{"compound": "Ru/W(110) (bcc) with one Ru adatom per cell", "system": "A = 114 Å² per surface cell", "method": "PBEsol+SOC + Boltzmann transport", "remark": "the same calculation in r2SCAN missed its lab check", "diffuseness 1 - p of electron scattering (share of drift momentum lost, 0 if specular)": 0.349, "added resistivity times thickness per surface of a thick film (averaged over current directions) [μΩ cm nm]": 5.51, "added resistivity times thickness per surface of a thick film (current along [001]) [μΩ cm nm]": 5.90, "added resistivity times thickness per surface of a thick film (current along [1-10]) [μΩ cm nm]": 5.11, "diffuse-scattering cross-section per defect [Å²]": 32.1, "rise in resistivity times thickness over the clean surface's, scaled to one defect per nm² [μΩ cm nm]": 5.05}
{"compound": "fcc Rh(110) with one adsorbed C atom per cell", "system": "123 Å² surface cell", "method": "r2SCAN + Boltzmann transport", "remark": "this method missed its lab check", "diffuseness 1 - p of electron scattering (share of drift momentum lost, 0 if specular)": 0.619, "added resistivity times thickness per surface of a thick film (averaged over current directions) [μΩ cm nm]": 3.70, "added resistivity times thickness per surface of a thick film (current along [1-10]) [μΩ cm nm]": 3.10, "added resistivity times thickness per surface of a thick film (current along [001]) [μΩ cm nm]": 4.29, "diffuse-scattering cross-section per defect [Å²]": 13.7, "rise in resistivity times thickness over the clean surface's, scaled to one defect per nm² [μΩ cm nm]": 0.82}
{"compound": "F/Mo(110) (bcc) with one F adatom per cell", "system": "A = 112 Å² per surface cell", "method": "LAK + Boltzmann transport", "remark": "the same calculation in r2SCAN missed its lab check", "diffuseness 1 - p of electron scattering (share of drift momentum lost, 0 if specular)": 0.261, "added resistivity times thickness per surface of a thick film (averaged over current directions) [μΩ cm nm]": 2.84, "added resistivity times thickness per surface of a thick film (current along [001]) [μΩ cm nm]": 3.26, "added resistivity times thickness per surface of a thick film (current along [1-10]) [μΩ cm nm]": 2.42, "diffuse-scattering cross-section per defect [Å²]": 18.8, "rise in resistivity times thickness over the clean surface's, scaled to one defect per nm² [μΩ cm nm]": 2.05}
{"compound": "single C adatom per surface supercell on the Al-terminated (111) face of CsCl-structured NiAl", "system": "A = 128 Å² per surface cell", "method": "PBEsol + Boltzmann transport", "remark": "the same calculation in r2SCAN missed its lab check on pure metals", "diffuseness 1 - p of electron scattering (share of drift momentum lost, 0 if specular)": 0.827, "added resistivity times thickness per surface of a thick film [μΩ cm nm]": 12.94, "diffuse-scattering cross-section per defect [Å²]": 7.9, "rise in resistivity times thickness over the clean surface's, scaled to one defect per nm² [μΩ cm nm]": 1.24}
{"compound": "hcp Ru(11-20) roughened by 0.75 monolayer of its own atoms on random lattice sites", "system": "arithmetic mean, n = 2 samples, simulation cell 80 Å² in area", "method": "PBEsol + Boltzmann transport", "remark": "the same calculation in r2SCAN missed its lab check", "diffuseness 1 - p of electron scattering (share of drift momentum lost, 0 if specular)": 0.802, "added resistivity times thickness per surface of a thick film (averaged over current directions) [μΩ cm nm]": 6.20, "added resistivity times thickness per surface of a thick film (current along [0001]) [μΩ cm nm]": 3.59, "added resistivity times thickness per surface of a thick film (current along [1-100]) [μΩ cm nm]": 8.82}
{"compound": "CsCl-type RuAl(110) with an ordered adlayer of one O atom per primitive surface cell", "system": "primitive surface cell", "method": "r2SCAN + Boltzmann transport", "remark": "this method missed its lab check on pure metals; the layer's order was imposed; the layer has no moiré or disorder to scatter from", "diffuseness 1 - p of electron scattering (share of drift momentum lost, 0 if specular)": 0.463, "added resistivity times thickness per surface of a thick film (averaged over current directions) [μΩ cm nm]": 5.05, "added resistivity times thickness per surface of a thick film (current along [001]) [μΩ cm nm]": 0.49, "added resistivity times thickness per surface of a thick film (current along [1-10]) [μΩ cm nm]": 9.61}
{"compound": "fcc Ir(100) with 7.6 × 10¹⁴ H atoms/cm², randomly deposited and annealed", "system": "arithmetic mean, n = 2 samples, simulation cell 118 Å² in area", "method": "PBEsol+SOC + Boltzmann transport", "remark": "the same calculation in r2SCAN missed its lab check", "diffuseness 1 - p of electron scattering (share of drift momentum lost, 0 if specular)": 0.456, "added resistivity times thickness per surface of a thick film [μΩ cm nm]": 3.51}
{"compound": "fcc Cu(110) with 7.4 × 10¹⁴ N atoms/cm², randomly deposited and annealed", "system": "arithmetic mean, n = 2 samples, simulation cell 108 Å² in area", "method": "PBEsol + Boltzmann transport", "remark": "the same calculation in r2SCAN missed its lab check", "diffuseness 1 - p of electron scattering (share of drift momentum lost, 0 if specular)": 0.851, "added resistivity times thickness per surface of a thick film (averaged over current directions) [μΩ cm nm]": 11.15, "added resistivity times thickness per surface of a thick film (current along [1-10]) [μΩ cm nm]": 11.79, "added resistivity times thickness per surface of a thick film (current along [001]) [μΩ cm nm]": 10.51}